Calculated properties

CsICl6 (R-3m) | TASK | median energy of the optical transitions: 5.518 eV
Cu3AgTiTe4 (I222) | HSE06 hybrid DFT | median energy of the optical transitions: 3.854 eV | energy of mixing from Cu4TiTe4 and Ag4TiTe4 in the I-42m structure: 8.675 meV/atom
sodium fluorotitanate (P-31m) | DFT (PBEsol) | median energy of the optical transitions: 8.959 eV
BaSrGeS4 (P21/m) | r2SCAN meta-GGA | median energy of the optical transitions: 6.833 eV
LaAgSe2O8 (P-3m1) | r2SCAN meta-GGA | median energy of the optical transitions: 9.255 eV
NiCdF6 (R-3), substitutional Zn on the Cd site (Zn_Cd), 1/4 substitution | r2SCAN meta-GGA (remark: doubtful: two programs disagree under PBEsol) | median energy of the optical transitions: 4.065 eV
ordered Na0.5Li0.5Mg2InSe4 (Pm) | HSE06 hybrid DFT | median energy of the optical transitions: 6.795 eV
Mg3SnSTe3 (Cm) | HSE06 hybrid DFT | median energy of the optical transitions: 4.164 eV
ordered Ba0.5Sr0.5SnF6 (R-3m) | HSE06 hybrid DFT | median energy of the optical transitions: 16.32 eV
Al3Ga3PAs5 (R3) | r2SCANh | median energy of the optical transitions: 5.133 eV
rocksalt magnesium selenide (Fm-3m) | HSE06+BSE | median energy of the optical transitions: 5.384 eV
AgLiCdSiS4 (I-4) | HSE06 hybrid DFT | median energy of the optical transitions: 7.675 eV